{"formula": "(103)[010] symmetric tilt grain boundary in C11b MoSi2", "case": "uniaxially strained along the GB normal at 0 K with no lateral relaxation, 36-site bicrystal, minimum width 3.2 Å, GB spacing 12 Å", "xc": "r2SCAN", "remark": "not checked against measurements", "change in the ideal tensile strength from the perfect crystal's (that being pulled the same way in its smallest cell) [%]": -17.0}